Crystal & Symmetry & Method & Result & experiment \\
\hline
tetragonal titanium nitride (Ti$_{5}$N$_{4}$) & I4/m & DFT (r2SCAN) & mass per unit volume 5.19 g/cc; energy relative to competing phases 13 meV per atom; E$_{coh}$ per atom 6.54 eV atom⁻¹; total DOS at the Fermi energy 0.47 per eV per atom & - \\
orthorhombic strontium scandium oxide (Sr$_{2}$ScO$_{3}$) & Immm & DFT (r2SCAN) & mass per unit volume 5.06 g/cc; energy relative to competing phases 211 meV per atom; E$_{coh}$ per atom 5.60 eV atom⁻¹; total DOS at the Fermi energy 0.27 per eV per atom & - \\
orthorhombic Sc$_{5}$Si$_{2}$S$_{2}$ & Cmce & DFT (r2SCAN) & mass per unit volume 3.51 g/cc; energy relative to competing phases 78 meV per atom; E$_{coh}$ per atom 5.26 eV atom⁻¹; total DOS at the Fermi energy 0.66 per eV per atom & - \\
rhombohedral barium strontium oxide (Ba$_{3}$Sr$_{4}$O$_{7}$) & R$\bar{3}$m & DFT (r2SCAN) & mass per unit volume 5.50 g/cc; energy relative to competing phases 22 meV per atom; E$_{coh}$ per atom 5.23 eV atom⁻¹ & - \\
tetragonal In$_{2}$TeS$_{2}$ & I4$_{1}$md & r2SCAN+rVV10 & mass per unit volume 4.52 g/cc; energy relative to competing phases 35 meV per atom; E$_{coh}$ per atom 3.41 eV atom⁻¹ & - \\
Nd2Sn2O7 & Fd-3m & DFT (r2SCAN) & mass per unit volume 7.08 g/cc; energy relative to competing phases -123 meV per atom & - \\
monoclinic manganese chromium oxide (Mn$_{5}$CrO$_{8}$) & C2/m & DFT (r2SCAN) & mass per unit volume 4.93 g/cc; energy relative to competing phases 12 meV per atom; E$_{coh}$ per atom 5.16 eV atom⁻¹ & - \\
Mg2SnSiP4 & I-4 & DFT (r2SCAN) & mass per unit volume 2.89 g/cc; energy relative to competing phases 4 meV per atom; E$_{coh}$ per atom 3.58 eV atom⁻¹ & - \\
trigonal AlSiTe$_{3}$ & P$\bar{3}$1m & r2SCAN+rVV10 & mass per unit volume 4.99 g/cc; energy relative to competing phases -15 meV per atom; E$_{coh}$ per atom 3.54 eV atom⁻¹ & - \\
triclinic Ag$_{2}$CuAsO$_{4}$ & P1 & r2SCAN+rVV10 & mass per unit volume 6.59 g/cc; energy relative to competing phases 72 meV per atom; E$_{coh}$ per atom 3.88 eV atom⁻¹ & - \\
MgPd2In4 & P4/mmm & DFT (r2SCAN) & mass per unit volume 8.16 g/cc; energy relative to competing phases 64 meV per atom; E$_{coh}$ per atom 3.18 eV atom⁻¹; total DOS at the Fermi energy 0.30 per eV per atom & - \\
orthorhombic tantalum molybdenum telluride (TaMoTe$_{4}$) & Pmn2$_{1}$ & r2SCAN+rVV10 & mass per unit volume 8.36 g/cc; energy relative to competing phases 6 meV per atom; E$_{coh}$ per atom 4.42 eV atom⁻¹; total DOS at the Fermi energy 0.38 per eV per atom & - \\
cubic CaHfF$_{6}$ & - & DFT (r2SCAN) & mass per unit volume 3.60 g/cc; energy relative to competing phases 28 meV per atom; E$_{coh}$ per atom 5.86 eV atom⁻¹ & - \\
orthorhombic Hf$_{2}$NbAl intermetallic & Cmcm & OFR2 & mass per unit volume 10.42 g/cc; total DOS at the Fermi energy 0.72 per eV per atom & - \\
cubic cadmium zinc selenide (Cd$_{3}$ZnSe$_{4}$) & P$\bar{4}$3m & r2SCAN+rVV10 & mass per unit volume 5.57 g/cc; energy relative to competing phases 9 meV per atom; E$_{coh}$ per atom 2.80 eV atom⁻¹ & - \\
rhombohedral manganese germanide (Mn$_{3}$Ge$_{2}$) & R$\bar{3}$m & DFT (r2SCAN) & mass per unit volume 6.83 g/cc; energy relative to competing phases 64 meV per atom; E$_{coh}$ per atom 3.61 eV atom⁻¹; total DOS at the Fermi energy 0.41 per eV per atom & - \\
LiB6 & Pm-3m & DFT (r2SCAN) & mass per unit volume 1.69 g/cc; energy relative to competing phases 176 meV per atom; total DOS at the Fermi energy 0.14 per eV per atom & - \\
ZrSeS & P3m1 & rev-vdW-DF2 & mass per unit volume 4.70 g/cc; energy relative to competing phases -1 meV per atom & - \\
Hf2CoAl3 & P63/mmc & DFT (r2SCAN) & mass per unit volume 8.53 g/cc; energy relative to competing phases 0 meV per atom; E$_{coh}$ per atom 5.23 eV atom⁻¹; total DOS at the Fermi energy 0.50 per eV per atom & - \\
Ta5Ge3B & P63/mcm & DFT (r2SCAN) & mass per unit volume 13.81 g/cc; energy relative to competing phases 12 meV per atom; E$_{coh}$ per atom 6.90 eV atom⁻¹; total DOS at the Fermi energy 0.43 per eV per atom & - \\
tetragonal Ga$_{2}$SiTe & P$\bar{4}$m2 & DFT (r2SCAN) & mass per unit volume 4.76 g/cc; energy relative to competing phases 37 meV per atom; E$_{coh}$ per atom 3.34 eV atom⁻¹ & - \\
monoclinic Sr$_{3}$Zn$_{4}$Al$_{2}$ intermetallic & C2/m & DFT (r2SCAN) & mass per unit volume 4.27 g/cc; energy relative to competing phases 19 meV per atom; E$_{coh}$ per atom 2.31 eV atom⁻¹; total DOS at the Fermi energy 0.51 per eV per atom & - \\
cubic iron silicide (Fe$_{3}$Si) & Pm$\bar{3}$m & DFT (r2SCAN) & mass per unit volume 6.98 g/cc; energy relative to competing phases 14 meV per atom; E$_{coh}$ per atom 4.87 eV atom⁻¹; total DOS at the Fermi energy 0.48 per eV per atom & Fe3Si (Fm-3m): density 7.191 g/cm³ (single crystal, 293 K) \\
NaCl-type GdTe & - & DFT (r2SCAN) & mass per unit volume 7.84 g/cc; E$_{coh}$ per atom 4.71 eV atom⁻¹; total DOS at the Fermi energy 0.649 per eV per atom & - \\
hexagonal Mn$_{3}$Fe$_{3}$Ga$_{2}$ intermetallic & P$\bar{6}$m2 & DFT (r2SCAN) & mass per unit volume 7.35 g/cc; energy relative to competing phases 74 meV per atom; E$_{coh}$ per atom 3.75 eV atom⁻¹; total DOS at the Fermi energy 0.67 per eV per atom & - \\
cubic Zr$_{8}$C$_{4}$N$_{3}$ & P4$_{3}$32 & r2SCAN+rVV10 & mass per unit volume 6.74 g/cc; energy relative to competing phases -1 meV per atom; E$_{coh}$ per atom 7.66 eV atom⁻¹; total DOS at the Fermi energy 0.27 per eV per atom & - \\
double perovskite Gd$_{2}$ZnTiO$_{6}$ & - & r2SCAN+U & mass per unit volume 7.46 g/cc; energy relative to competing phases 15 meV per atom & - \\
monoclinic silver cadmium indium selenide (AgCd$_{2}$InSe$_{4}$) & Cm & r2SCAN+rVV10 & mass per unit volume 5.67 g/cc; energy relative to competing phases 21 meV per atom; E$_{coh}$ per atom 3.00 eV atom⁻¹ & - \\
Ra3Cr2Se6 & R-3c & DFT (r2SCAN) & mass per unit volume 6.64 g/cc; energy relative to competing phases 19 meV per atom; E$_{coh}$ per atom 4.00 eV atom⁻¹ & - \\
orthorhombic scandium nickel carbide (Sc$_{3}$NiC$_{4}$) & Immm & DFT (r2SCAN) & mass per unit volume 4.52 g/cc; energy relative to competing phases -11 meV per atom; E$_{coh}$ per atom 6.44 eV atom⁻¹; total DOS at the Fermi energy 0.21 per eV per atom & - \\
hexagonal K$_{3}$Ta$_{3}$O$_{6}$(BO$_{3}$)$_{2}$ & P$\bar{6}$2m & DFT (r2SCAN) & mass per unit volume 5.54 g/cc; energy relative to competing phases -16 meV per atom; E$_{coh}$ per atom 6.51 eV atom⁻¹ & density 5.61 g/cm³ (single crystal, measured density) \\
trigonal barium nickel tantalum oxide (Ba$_{3}$NiTa$_{2}$O$_{9}$) & P$\bar{3}$m1 & r2SCAN+U & mass per unit volume 7.95 g/cc; energy relative to competing phases -55 meV per atom & density 8.017 g/cm³ (1:2 ordered hexagonal perovskite, theoretical density from lattice parameters) \\